Computed values

With r2SCAN+rVV10, we obtain for Y3In3PaSe8 [R-3m] an EFG Vzz (Y) of 1.10 ×10²¹ V/m², a η of the EFG at Y of 0.03, an EFG Vzz (In) of -2.12 ×10²¹ V/m², a η of the EFG at In of 0.09, an abs(CQ) for In of 39.6 MHz and a highest NQR transition frequency for In of 6.60 MHz.
Calculations on Ag6 Ga1 Zn6 [#191] with r2SCAN yield an E_f of 0.0 eV/atom.
Calculations on Mn1 Nb6 Ru5 [#71] with r2SCAN yield a Nb 4d PDOS at EF (states/eV/Nb atom) of 0.91, a Mn 3d PDOS at EF (states/eV/Mn atom) of 0.56 and a Ru 4d PDOS at EF (states/eV/Ru atom) of 0.55.
With r2SCAN+rVV10, we obtain for C10H17NO [#2] an electron occupation of the 2p subshell per carbon atom of 2.9, a centroid of the occupied C 2p PDOS (E_VBM = 0) of -4.48 eV, an electron occupation of the 1s subshell per hydrogen atom of 0.7, a centroid of the occupied H 1s PDOS (E_VBM = 0) of -4.76 eV, an electron occupation of the 2p subshell per oxygen atom of 4.5 and a centroid of the occupied O 2p PDOS (E_VBM = 0) of -4.58 eV.
Calculations on 3R graphite (carbon) with r2SCAN+rVV10 yield an αs (opaque sample) of 73 %, a daylight transmittance of a 10 nm film of 57 %, a width of the hyperbolic region of 0.00 eV and a ⟨ε2^inter⟩ (800–2500 nm) of 11.
With HSE06, we obtain for ordered Sc2BiAs0.5P0.5 [#10] a calculated VBM–CBM gap of 0.0 eV.
With r2SCAN, we obtain for Au1 Rh2 Zr2 [#127] a small-sphere absorption in water over the 400–700 nm range of 12 μm²/μm³ and a small-sphere absorption in water over the 700–1350 nm range of 6.0 μm²/μm³.
Calculations on B12 H18 N2 Na2 [#164] with r2SCAN+rVV10 yield an abs(CQ) for N of 3.75 MHz and a highest NQR transition frequency for N of 2.82 MHz.
Calculations on Ti4AuAlC2 [P-6m2] with r2SCAN yield a cell volume per atom of 14 Å^3/atom.
With r2SCAN, we obtain for Cd2 Eu1 P2 [#164] a stiffness matrix element C11 of 123 GPa, a stiffness matrix element C12 of 37.7 GPa, a stiffness matrix element C13 of 34.3 GPa, a stiffness matrix element C33 of 93.7 GPa, a stiffness matrix element C44 of 35.5 GPa and a stiffness matrix element C14 of 2.6 GPa.
Calculations on Ga6 Ir1 Sc2 [#65] with r2SCAN yield a bare plasma frequency ωpl of 3.85 eV, a Fermi velocity vF (rms) of 5.62 ×10⁵ m/s, a ρλ of 19.7 ×10⁻¹⁶ Ω m², a lowest free-carrier plasma energy of 3.18 eV, a largest principal plasma frequency of 4.60 eV and a resistivity–mean free path product along the best axis of 13.8 ×10⁻¹⁶ Ω m².
With r2SCAN, we obtain for LiLa4AlO8 [Cmmm] a me* along a of 0.50 m0, an electron mass parallel to the c-axis of 0.50 m0 and an electron effective mass along [010] of 0.78 m0.
With r2SCAN+rVV10, we obtain for Ag1 I6 La1 Li2 [#146] an E_f of -1.3 eV/atom.
With r2SCAN, we obtain for O10 Ru3 Sr4 [#64] an average Bader volume per Sr atom of 15.9 Å^3, an average Bader volume per Ru atom of 10.3 Å^3 and an average Bader volume per O atom of 12.3 Å^3.
Calculations on TaCr3Ga2C2 [P3m1] with r2SCAN yield a density of electronic states at εF of 0.24 per eV per atom.
With HSE06, we obtain for palladium(IV) oxide [#64] a calculated VBM–CBM gap of 2.6 eV.
Calculations on LiGdPo2 [R-3m] with r2SCAN+rVV10 shifted to the HSE06 gap yield a calculated absorption threshold measured from the band-gap energy of 0.50 eV, a photon energy at which the direct absorption coefficient reaches 10 μm⁻¹ of 2.38 eV, an α_dir(589 nm) of 5.8 per μm and a maximum theoretical PV efficiency for a 0.5-micrometer-thick absorber (direct absorption only) of 19.5 %.
With r2SCAN, we obtain for Au6 Pd1 Zn8 [#148] an electron occupation of the 4d subshell per palladium atom of 9.6, a mean energy of the filled palladium 4d states measured from the Fermi level of -2.41 eV, an electron occupation of the 5d subshell per gold atom of 9.8, a mean energy of the filled gold 5d states measured from the Fermi level of -5.06 eV, an electron occupation of the 3d subshell per zinc atom of 10 and a mean energy of the filled zinc 3d states measured from the Fermi level of -7.50 eV.
Calculations on Bi3 La1 Rh2 [#26] with r2SCAN yield a cell volume per atom of 24 Å^3/atom.
Calculations on ordered Ge0.125Si0.875 [#215] with r2SCAN yield a B0 of 94 GPa.
Calculations on Cl6 Cu1 K1 Os1 [#5] with r2SCAN+rVV10 yield a hole mass 5° off the a-axis of 2.2 m0, a hole eff. mass (b direction) of 6.2 m0 and a hole effective mass mh* at 5° from the (001) normal of 23 m0.
With r2SCAN, we obtain for Cu1 Hf4 Rh1 [#123] an E_f of -0.4 eV/atom.
With r2SCAN, we obtain for Ga2 Mg1 Y1 Zn2 [#164] an electron occupation of the 4p subshell per gallium atom of 3.2 and a mean energy of the filled gallium 4p states measured from the Fermi level of -2.61 eV.
Calculations on lanthanum(III) selenite [#62] with HSE06 yield a calculated VBM–CBM gap of 5.0 eV.